DFT results

## cubic gallium mononitride, (331)-oriented surface
r²SCAN+rVV10 results
remark: may be polar
specific surface energy: 2.88 J m-2

## BiVO4 (010) (C2/c) with a WO3 (001) (P4/nmm) overlayer
r²SCAN+rVV10 with HSE06 band edges results
valence band offset (film relative to the substrate): -1.61 eV
conduction band offset (film relative to the substrate): -3.08 eV

## Pt(111) on Al2O3(100) (β-gallia structure)
r²SCAN+rVV10 results
interlayer distance at the interface: 2.71 Å

## TmTl (111) (Pm-3m)/Rb2Te (111) (Fm-3m) interface
r²SCAN+rVV10 results
remark: this method failed a lab check: work of separation
work of separation W_sep: 0.491 J m-2

## GaAsP (31.25% P)/Hg0.1875Zn0.375Cd0.125Mg0.3125S interface on GaAs(110)
HSE06+SOC results
remark: this method failed a lab check: barrier for electrons
conduction band offset (second layer relative to the first layer): -0.285 eV

## BeSiN2 (010) (Pna21)/CuGaSe2 (101) (I-42d) interface
r²SCAN+rVV10 results
work of separation W_sep: 1.03 J m-2
shortest distance across the interface: 1.90 Å
interfacial dipole energy: 0.377 eV

## CaHBr (001) (P4/nmm) with a SrO (100) (Fm-3m) overlayer
r²SCAN+rVV10 with HSE06 band edges results
valence band offset (film relative to the substrate): 2.48 eV
conduction band offset (film relative to the substrate): 2.10 eV

## GaN/Al0.125Ga0.875N on GaN(0001)
HSE06+SOC results
remark: this method failed a lab check: barrier for holes
valence band offset (first layer relative to the second layer): 0.0888 eV

## Im-3m Ta(110) on F-43m SiGe(110)
r²SCAN+rVV10 results
remark: this method failed a lab check: work of separation
work of separation W_sep: 3.53 J m-2

## RbLaO2 (10-14) (R-3m)/Si (100) (Fd-3m) interface
r²SCAN+rVV10 results
shortest distance across the interface: 1.69 Å

## CdS (110) (F-43m) with a PtAs2 (110) (Pa-3) overlayer, lattice match 2
r²SCAN+rVV10 with HSE06 band edges results
conduction band offset (film relative to the substrate): 0.110 eV

## BaS3 (100) (P-421m)/Ba2SnO4 (001) (I4/mmm) interface
r²SCAN+rVV10 results
work of separation W_sep: 0.316 J m-2
shortest distance across the interface: 3.13 Å
interfacial dipole energy: 0.798 eV

## HfSiO4 (100) (I41/amd)/CdSnP2 (101) (I-42d) interface
r²SCAN+rVV10 results
work of separation W_sep: 0.615 J m-2
shortest distance across the interface: 2.37 Å
interfacial dipole energy: -0.0956 eV

## BaTiO3 (110) (P4mm) with a ZnGa2O4 (100) (Fd-3m) overlayer, lattice match 3
r²SCAN+rVV10 with HSE06 band edges results
valence band offset (film relative to the substrate): -0.462 eV
conduction band offset (film relative to the substrate): 0.672 eV

## SrSn (010) (Cmcm)/Cu3TaSe4 (110) (P-43m) interface
r²SCAN+rVV10 results
remark: this method failed a lab check: work of separation
work of separation W_sep: 0.923 J m-2

## Cr (110) coating on SrHfO3 (001)
r²SCAN+rVV10 results
remark: this method failed a lab check: a work of adhesion's change between two substrates
work of separation W_sep: 2.01 J m-2
work of adhesion (limited to the metal's work of cohesion): 2.01 J m-2
Young's contact angle: 111 °

## IrZr deposited on a-HfO2
r²SCAN results
remark: a learned potential made the glass
Φm,vac (separated metal slab): 3.44 eV
rigid work of separation: 3.43 J m-2

## Fm-3m AgBr(100) on P63/mmc WSe2(0001)
r²SCAN+rVV10 with HSE06 band edges results
valence band offset (film relative to the substrate): -0.711 eV
conduction band offset (film relative to the substrate): -0.182 eV

## R-3m RbDyS2(10-14) on Fm-3m PbSe(110)
r²SCAN+rVV10 results
work of separation W_sep: 0.465 J m-2
shortest distance across the interface: 2.94 Å
interfacial dipole energy: -0.718 eV

## P-3m1 La2O2S(0001) on Pnma YCuS2(001), fit 3
r²SCAN+rVV10 with HSE06 band edges results
valence band offset (film relative to the substrate): -0.0751 eV
conduction band offset (film relative to the substrate): 1.36 eV

## CaZnF4 (101) (I41/a) with a CaF2 (111) (Fm-3m) overlayer, lattice match 2
r²SCAN+rVV10 with HSE06 band edges results
valence band offset (film relative to the substrate): 0.00658 eV
conduction band offset (film relative to the substrate): 1.68 eV

## Ti3Al (10-10) (P63/mmc)/GeTe (100) (Fm-3m) interface, lattice match 2
r²SCAN+rVV10 results
remark: this method failed a lab check: work of separation
work of separation W_sep: 2.68 J m-2

## Cu2GeSe3 (010) (Cc)/TiNb3O6 (10-11) (R-3) interface
r²SCAN+rVV10 results
work of separation W_sep: 0.898 J m-2
shortest distance across the interface: 1.86 Å
interfacial dipole energy: 0.890 eV

## LiAlSi (110) (F-43m)/CuScS2 (11-20) (P3m1) interface
r²SCAN+rVV10 results
work of separation W_sep: 0.915 J m-2
shortest distance across the interface: 2.26 Å
interfacial dipole energy: -0.446 eV

## Au (100) (Fm-3m)/Ba2MgWO6 (100) (Fm-3m) interface, lattice match 2
r²SCAN+rVV10 results
remark: this method failed a lab check: work of separation
work of separation W_sep: 0.929 J m-2

## MgAu (110) (Pm-3m)/ZrW2 (110) (Fd-3m) interface, lattice match 3
r²SCAN+rVV10 results
work of separation W_sep: 3.10 J m-2
shortest distance across the interface: 2.78 Å
ΔΦ (film relative to the substrate): 0.0224 eV

## LiNbO3 (11-20) (R3c) with a LaCuO2 (11-20) (R-3m) overlayer
r²SCAN+rVV10 with HSE06 band edges results
valence band offset (film relative to the substrate): 2.60 eV
conduction band offset (film relative to the substrate): 1.38 eV

## V2O5 (001) (P21/m)/C (110) (Fd-3m) interface
r²SCAN+rVV10 results
shortest distance across the interface: 1.39 Å

## HgCdTe2 (100) (P-4m2) [zincblende (110)]/Sr3SiO5 (101) (P4/ncc) interface
r²SCAN+rVV10 results
work of separation W_sep: 0.657 J m-2
shortest distance across the interface: 2.14 Å
interfacial dipole energy: 1.24 eV

## β-Al0.75In0.5Ga0.75O3/β-(In0.125Ga0.875)2O3 interface on β-Al0.5Ga1.5O3(010)
a dielectric-dependent hybrid+SOC results
conduction band offset (second layer relative to the first layer): -0.149 eV
calculated Eg(first layer): 4.94 eV
calculated Eg(second layer): 4.89 eV

## monolayer Sb2Te2Se stacked on monolayer SnSe2
r²SCAN+rVV10 with HSE06 band edges results
remark: unreliable, as it has next to no gap; this method failed a lab check: barrier for holes
valence band offset (bottom layer relative to the top layer): -1.16 eV

## P42/mnm TiO2(100) on Imm2 SrSi6N8(100)
r²SCAN+rVV10 results
work of separation W_sep: 3.30 J m-2
shortest distance across the interface: 1.65 Å
interfacial dipole energy: -0.791 eV